Task: estimate the DFT (PBEsol) result for a ruthenium dopant on a nickel site (Ru_Ni) in IrCoNiAl3 (space group P3m1, trigonal) (1 in 6).
Answer: lattice parameter a 4.113 Å, lattice constant c 5.053 Å, average distance from the dopant site to its 14 nearest neighbors 2.703 Å and volumetric strain based on volume per atom 0.625 %

Task: estimate the r2SCAN meta-GGA result for a zinc dopant on a nickel site (Zn_Ni) (site 7 of 7) in IrNi7GeSi7 (space group Pm, monoclinic) (1 in 14).
Answer: lattice parameter a 5.181 Å, b-axis length 3.419 Å, lattice constant c 11.37 Å, average distance from the dopant site to its 10 nearest neighbors 2.595 Å and volumetric strain based on volume per atom 1.440 %

Task: estimate the r2SCAN meta-GGA result for a nickel dopant on a zinc site (Ni_Zn) in CaZnSi (space group P6_3/mmc, hexagonal) (1 in 8).
Answer: lattice parameter a 4.142 Å, lattice constant c 8.462 Å, average distance from the dopant site to its 3 nearest neighbors 2.287 Å and volumetric strain based on volume per atom -0.470 %

Q: What does DFT (PBEsol) give for a hafnium dopant on a titanium site (Hf_Ti) in TiPo (space group P6_3/mmc, hexagonal) (25% Hf)?
A: The lattice parameter a is 3.717 Å, the lattice constant c is 7.705 Å, the average distance from the dopant site to its 6 nearest neighbors is 2.977 Å and the volumetric strain based on volume per atom is 2.217 %.